Computed values

Hf2CoNi3Si4 [C222]
functional: DFT (r2SCAN)
N(E) within ~0.2 eV of EF: 0.413 states/eV per atom
spin polarization near the Fermi level: -0.77 %
largest single-site spin moment (m_max): 0.995 μB

Ta2WMo3 [Amm2]
functional: r2SCAN+rVV10
N(E) within ~0.2 eV of EF: 0.478 states/eV per atom

YAsTeSe [R3m]
functional: DFT (LDA)
N(E) within ~0.2 eV of EF: 0.369 states/eV per atom
Fermi-surface average of vF: 4.099 10⁵ m/s

SiGe [P63/mmc]
functional: DFT (PBE)
N(E) within ~0.2 eV of EF: 0.336 states/eV per atom
Fermi-surface average of vF: 11.98 10⁵ m/s

TaW6 [Fmmm], biaxially strained by -2% in the (010) plane
functional: DFT (PBEsol)
N(E) within ~0.2 eV of EF: 0.400 states/eV per atom

CoV2RuO6 [R3], biaxially strained by +2% in the (0001) plane
functional: DFT (r2SCAN)
remark: doubtful: the run may have ended in a false, metastable or unconverged electronic or spin state
N(E) within ~0.2 eV of EF: 0.457 states/eV per atom
spin polarization near the Fermi level: 100 %
largest single-site spin moment (m_max): 1.601 μB
strain energy per atom: 12.07 meV/atom
mean in-plane normal stress in the tension-positive convention: 6.261 GPa

Au2AgIn2 [P3m1]
functional: r2SCAN+rVV10
remark: doubtful
N(E) within ~0.2 eV of EF: 0.321 states/eV per atom

Ga2Cu [P4/mmm], on the lattice of Al2Cu
functional: RPBE
N(E) within ~0.2 eV of EF: 0.343 states/eV per atom
Fermi-surface average of vF: 10.77 10⁵ m/s

hexagonal close-packed platinum
functional: DFT (PBE)
N(E) within ~0.2 eV of EF: 1.992 states/eV per atom
Fermi-surface average of vF: 3.553 10⁵ m/s

TaRuN [P4/nmm]
functional: DFT (PBE)
N(E) within ~0.2 eV of EF: 0.700 states/eV per atom

Hf2Ti2CN3 [R-3m], under uniaxial strain of +4.5% in the [0001] direction
functional: rev-vdW-DF2
N(E) within ~0.2 eV of EF: 0.352 states/eV per atom

Li2AlGa2As [P3m1], biaxially strained by -1.5% in the (10-10) plane
functional: DFT (PBEsol)
N(E) within ~0.2 eV of EF: 0.197 states/eV per atom
strain energy per atom: 2.131 meV/atom
mean in-plane normal stress in the tension-positive convention: -1.249 GPa